AlGa3Zn3 (#148), Zn_Ga× center, 28-atom cell
functional: r²SCAN
mean outward shift of the defect site's first shell of neighbours: -0.049 Å
largest shift of a host atom: 0.125 Å

Eu5Pd2(001) slab (#15), 7.6 Å film
functional: r²SCAN
magnetic moment: 5.26 μB per atom